Simulation summary

Task: estimate the r2SCAN with semicore states result for an O atom (bonded to 2 In, 1 Ga and 1 Zn at 2.00 to 2.16 Å) in amorphous InGaZnO₄ generated with a cooling rate of 270 K/ps (melt-quench model no. 8, without defects) (remark: such values missed their lab check; a learned potential made the glass).
Answer: ¹⁷O NMR quadrupolar coupling parameter C_Q 2.42 MHz